First-principles data

hexagonal gallium monotelluride, free carriers (electrons) | PBEsol on HSE06 bands with spin–orbit coupling | a-axis drift mobility (300 K): 290 cm²/(V s) | carrier drift mobility in the c direction at 300 K: 300 cm²/(V s)
Ag₂AuAlF₆ in C2/m, no. 12, at 300 K | r²SCAN | median velocity of phonons carrying heat along the worst-conducting direction: 1.1 km s⁻¹ | median lifetime of the phonons responsible for heat conduction along the hardest heat-flow direction: 4.6 ps
BaV₄O₉ in P2/c, no. 13 | r2SCAN+U | coefficient of thermal expansion (CTE) in the a direction at 300 K: 21.0 ×10⁻⁶ K⁻¹ | axial thermal expansivity (1/b)(db/dT) at 300 K: 7.8 ×10⁻⁶ K⁻¹ | αc(300 K): 5.8 ×10⁻⁶ K⁻¹
K₂Zn₄Mn₂Si₄O₁₅ in Imm2, no. 44 | r2SCAN+U | √⟨u_a²⟩ of K at 298 K: 0.140 Å | K rms displacement from equilibrium along b, ⟨u_b²⟩^(1/2), at 298 K: 0.103 Å | square root of the c-axis mean-square displacement (MSD) of K at 298 K: 0.151 Å | √⟨u_a²⟩ of Zn at 298 K: 0.088 Å | Zn rms displacement from equilibrium along b, ⟨u_b²⟩^(1/2), at 298 K: 0.083 Å | square root of the c-axis mean-square displacement (MSD) of Zn at 298 K: 0.087 Å
Cr₂ReO₆ in P4₂/mnm, no. 136, at 600 K | r2SCAN+U | κph: 16 W/mK | κ_lat without phonon-isotope scattering: 16 W/mK | lattice thermal conductivity at a crystallite size of 100 nm: 9.1 W/mK | lattice component of thermal diffusivity: 4.4 mm²/s | CV per unit volume: 3.66 MJ/(m³ K) | heat-capacity-weighted phonon–phonon linewidth in per cent of frequency: 1.5
RbCd(CO₃)F in P6̄c2, no. 188, p-type transport | HSE06 with spin–orbit coupling (remark: The holes are so heavy that they may hop rather than move in bands, which the calculation assumes) | 600 K Seebeck coefficient when doped to 1e+18 carriers per cubic centimeter: 880 μV K⁻¹ | 600 K Seebeck coefficient when doped to 1e+19 carriers per cubic centimeter: 682 μV K⁻¹ | 600 K Seebeck coefficient when doped to 1e+20 carriers per cubic centimeter: 483 μV K⁻¹ | 600 K Seebeck coefficient when doped to 1e+21 carriers per cubic centimeter: 283 μV K⁻¹
K₆CoS₄ in P6₃mc, no. 186, at 300 K | r2SCAN+rVV10 | phonon thermal conductivity in the a direction inside one 100 nm grain: 1.0 W/mK | grain-interior phonon thermal conductivity parallel to b at 100 nm grain size: 1.0 W/mK | c-axis lattice thermal conductivity of a single 100 nm grain: 1.1 W/mK
La3Ni4Si4 in Immm | r²SCAN | Tc using a Morel–Anderson pseudopotential μ* of 0.10: 3.6 K | Tc using a Morel–Anderson pseudopotential μ* of 0.16: 1.6 K